Relaxed structures from a DFT study of the reaction C(CH3)3* → H* + CH2C(CH3)2(g) (β-hydride elimination; the group's β H atom goes to a surface Sb atom that is bonded to its site) at two bonded surface atoms (Al-C(CH3)3 and bare Sb) on otherwise clean AlSb(110)

They can include metastable forms and reference structures, such as a clean host or a free molecule. Learned potentials proposed many of the starting structures, and made any amorphous part.

A slab (Al30C4H21Sb30, net moment 1 μB), relaxed in r2SCAN+rVV10 with the first 24 atoms held:
85
Lattice="13.0637 0 0 0 12.3166 0 0 0 27.5" pbc="T T F"
H 2.177 3.626 6
H 6.532 3.626 6
H 10.886 3.626 6
H 2.177 9.784 6
H 6.532 9.784 6
H 10.886 9.784 6
H 0 0.912 6.114
H 4.355 0.912 6.114
H 8.709 0.912 6.114
H 0 7.071 6.114
H 4.355 7.071 6.114
H 8.709 7.071 6.114
Al 0 0 7.404
Al 4.355 0 7.404
Al 8.709 0 7.404
Sb 2.177 4.619 7.404
Sb 6.532 4.619 7.404
Sb 10.886 4.619 7.404
Al 0 6.158 7.404
Al 4.355 6.158 7.404
Al 8.709 6.158 7.404
Sb 2.177 10.777 7.404
Sb 6.532 10.777 7.404
Sb 10.886 10.777 7.404
Al 2.184 3.007 9.545
Al 6.53 2.995 9.53
Al 2.185 9.157 9.547
Al 10.886 9.157 9.54
Sb 0.007 1.466 9.601
Sb 4.353 1.457 9.607
Sb 8.708 1.457 9.61
Al 10.888 3.001 9.552
Sb 0.002 7.629 9.603
Sb 4.353 7.606 9.639
Sb 8.704 7.633 9.595
Al 6.518 9.159 9.551
Sb 2.181 4.544 11.735
Sb 6.529 4.562 11.698
Sb 10.897 4.55 11.746
Al 8.718 6.092 11.746
Sb 10.887 10.672 11.745
Al -0.001 12.213 11.734
Al 4.349 12.206 11.745
Al 0.012 6.099 11.765
Al 4.346 6.102 11.844
Sb 6.518 10.645 11.784
Sb 2.176 10.65 11.77
Al 8.696 12.207 11.752
Sb 4.327 1.5 13.878
Sb 8.726 1.519 13.881
Sb 13.054 1.494 13.865
Al 6.514 3.003 13.869
Sb 8.72 7.699 13.895
Al 2.153 3.055 13.959
Al 10.894 3.064 13.984
Sb 0.02 7.626 13.967
Al 2.219 9.173 14.041
Al 10.927 9.212 14.009
Sb 4.351 7.533 14.111
Al 6.477 9.175 14.068
Al 8.761 11.81 15.538
Al 0.001 5.555 15.618
Al 8.841 5.677 15.558
Al 0.017 11.806 15.554
Al 4.381 11.805 15.558
Sb 6.441 4.682 15.93
Sb 2.082 4.169 16.34
Sb 2.196 10.557 16.344
Sb 6.586 10.59 16.345
Sb 10.881 4.285 16.388
Al 4.044 5.972 16.364
Sb 10.915 10.524 16.35
H 4.643 8.758 17.793
H 6.034 7.697 18.021
H 2.25 7.87 18.028
C 4.096 6.7 18.235
C 5.016 7.906 18.365
H 2 6.24 18.679
C 2.681 7.096 18.669
H 5.635 5.316 18.962
H 3.992 4.671 19.077
C 4.593 5.582 19.159
H 5.087 8.228 19.414
H 2.707 7.5 19.691
H 4.534 5.916 20.204

A slab (Al30H13Sb30, net moment 1 μB), relaxed in r2SCAN+rVV10 with the first 24 atoms held:
73
Lattice="13.0637 0 0 0 12.3166 0 0 0 27.5" pbc="T T F"
H 2.177 3.626 6
H 6.532 3.626 6
H 10.886 3.626 6
H 2.177 9.784 6
H 6.532 9.784 6
H 10.886 9.784 6
H 0 0.912 6.114
H 4.355 0.912 6.114
H 8.709 0.912 6.114
H 0 7.071 6.114
H 4.355 7.071 6.114
H 8.709 7.071 6.114
Al 0 0 7.404
Al 4.355 0 7.404
Al 8.709 0 7.404
Sb 2.177 4.619 7.404
Sb 6.532 4.619 7.404
Sb 10.886 4.619 7.404
Al 0 6.158 7.404
Al 4.355 6.158 7.404
Al 8.709 6.158 7.404
Sb 2.177 10.777 7.404
Sb 6.532 10.777 7.404
Sb 10.886 10.777 7.404
Al 2.177 2.991 9.531
Al 6.531 9.16 9.547
Al 10.881 9.159 9.544
Sb 4.357 1.46 9.611
Sb 8.707 1.467 9.604
Sb 13.061 1.457 9.612
Al 6.531 3.005 9.553
Al 10.885 3 9.551
Sb 0.001 7.63 9.599
Sb 4.357 7.619 9.609
Sb 8.708 7.619 9.608
Al 2.186 9.162 9.551
Sb 2.181 4.538 11.713
Al 13.053 6.068 11.737
Sb 10.872 10.681 11.748
Sb 6.532 4.522 11.762
Sb 10.881 4.517 11.766
Al 4.368 6.079 11.771
Al 8.704 6.074 11.762
Sb 2.184 10.672 11.77
Sb 6.54 10.677 11.757
Al 4.364 12.228 11.764
Al 8.705 12.243 11.758
Al 13.061 12.213 11.757
Sb 4.393 1.488 13.938
Sb 8.693 1.497 13.927
Sb 13.053 1.467 13.93
Al 2.186 2.97 13.877
Sb 4.364 7.588 13.949
Sb 8.695 7.622 13.942
Sb 13.053 7.678 13.876
Al 10.882 3.032 14.019
Al 2.224 9.175 14.02
Al 6.505 9.179 13.998
Al 10.856 9.198 13.995
Al 6.539 3.105 14.052
Al 8.679 5.585 15.628
Al 12.874 5.695 15.57
Al 0.003 11.728 15.576
Al 4.359 11.746 15.585
Al 8.703 11.758 15.57
Sb 2.239 4.695 15.95
Al 4.576 6.124 16.188
Sb 6.544 4.318 16.424
Sb 10.852 4.293 16.408
Sb 2.183 10.471 16.37
Sb 6.535 10.47 16.356
Sb 10.878 10.478 16.354
H 2.033 3.62 17.255
